Computed values

C₁₄H₁₈Cl₄ (space group P2₁/c) was studied in HSE, where its calculated min. direct gap equals 5.45 eV and its calculated SOC-corrected band gap equals 5.36 eV.

Within r²SCAN+rVV10, Bi(HSeO₃)(SeO₃) (space group Cc) is found to have an elastic modulus c46 of 1.0 GPa.